{"formula": "SiO2", "sg": "P3121", "case": "α-quartz structure, in uniaxial strain normal to (10-10), lateral lattice held", "xc": "DFT (r2SCAN)", "d(Si–O) of the most stretched bond at tensile strain ε = 0% [Å]": 1.617, "d(Si–O) of the most stretched bond at tensile strain ε = 1.2% [Å]": 1.617, "d(Si–O) of the most stretched bond at tensile strain ε = 3% [Å]": 1.617, "d(Si–O) of the most stretched bond at tensile strain ε = 6% [Å]": 1.620, "d(Si–O) of the most stretched bond at tensile strain ε = 7.5% [Å]": 1.623, "d(Si–O) of the most stretched bond at tensile strain ε = 9% [Å]": 1.627}